LDA run on C5H7Br2N5 (Pnma, no. 62) finished: effective mass of electrons = 2.37 mₑ